- TaW (0 1 0) surface in Cmmm, 6.9 Å thick film: r2SCAN calculated band gap 0.00 eV